Calculated properties

A sheet of SnSeTe was studied in PBE, where its electronic DOS in a window of about ±0.2 eV centered on the Fermi energy equals 0.393 states/eV per atom and its average in-plane Young's modulus Y_2D equals 22.34 N/m.
Within PET-OMat-S (machine-learned potential), Au2GeInLa2 (space group P3m1, #156) (uniaxial strain ε = +3% along [1-100]) is found to have an atomic volume of 25.5 A^3/atom.
Within r2SCAN, ScInN2 (space group Pmn21) is found to have a static relative permittivity of 11.7.
Within optB88-vdW, BaO9Sr2Zr3 (space group P4/mmm, #123) is found to have an average electron effective mass of 0.49 m₀.
Within PBEsol, As2GeOSi (space group Cc, #9) (lattice parameters set to GeSiSb2O values) is found to have an average electron effective mass of 0.58 m₀.
Within PBEsol, GaIn3N3Sb (space group Pm, #6) is found to have a ρ of 6.355 g/cm3, an average nearest-neighbour interatomic distance of 2.151 angstrom, a cell length a of 6.311 angstrom, a lattice constant b of 3.415 angstrom, a cell length c of 7.047 angstrom and a conventional unit-cell parameter β of 96.11 deg.
Within AM05, NaHgSc2Te4 (space group P4/mmm) is found to have an atomic volume of 27.0 A^3/atom.
Within PBE, cubic PbTiO3 (space group Pm-3m) is found to have a bulk modulus B_0 of 172 GPa. In experiments on PbTiO3 (P4mm), the bulk modulus is 81.56 GPa.
Within PBE, CaNi5 (space group P6/mmm) is found to have a net spin moment of 0.37 μ_B/atom.
AlGaInP3 (space group P3m1, #156) was studied in PET-MAD-S 1.6 (machine-learned potential), where its polycrystalline shear modulus in the Voigt-Reuss-Hill approximation equals 40.74 GPa, its E_Hill equals 103.2 GPa, its c11 equals 134.1 GPa, its c12 equals 46.28 GPa, its c13 equals 37.09 GPa and its c33 equals 153.3 GPa.
CO6Si2 (space group C222, #21) was studied in PBE, where its calculated energy gap equals 5.81 eV.
cubic dipotassium hexafluoromanganate (lattice parameters set to Rb2MnF6 values) was studied in rVV10+U, where its max. atomic spin moment m_s equals 2.904 Bohr magnetons.